Calculated properties

At the RPBE on rescaled r2SCAN geometries level, Ar migration by the interstitial mechanism in TiSi (Pnma) (remark: not checked against measurements; the small cell strains the interstitial, raising its energy; the small cell strains the saddle, raising its energy; one hop wasn't confirmed by a DFT saddle, so a barrier may be higher) shows a diffusion barrier along [010] without ZPE correction of 1.30 eV and a migration energy Em along [010] including r2SCAN ZPE of 1.29 eV.